DFT results

r²SCAN gives KBiGeO4 (#11) an electron effective mass of 1.00 m₀.

r2SCAN+rVV10 gives BaGa2PaBr8 (#10) an electron effective mass of 8.80 m₀.

r2SCAN+rVV10 predicts that C13H12FNO4 (P-1) has an electron effective mass of 4.90 m₀.

r²SCAN predicts that Gd2Ge2O7 (#92) has an electron effective mass of 0.49 m₀.

r2SCAN+rVV10 gives C2H6CuISe (#14) an electron effective mass of 0.97 m₀.

r²SCAN gives BaPbAl4O8 (#44) an electron effective mass of 1.30 m₀.

r²SCAN gives Li2USe3 (Cmmm) an electron effective mass of 8.60 m₀.

r2SCAN+rVV10 predicts that Na2AgPaSe4 (#10) has an electron effective mass of 9.20 m₀.

r2SCAN+rVV10 predicts that KDySe2 (#166) has an electron effective mass of 0.51 m₀.

r²SCAN predicts that CsAtF2 (#166) has an electron effective mass of 0.91 m₀.

r2SCAN+rVV10 gives Hg2SiF6 (#2) an electron effective mass of 2.10 m₀.

r²SCAN gives Li3PO4 (Pnma) an electron effective mass of 0.64 m₀.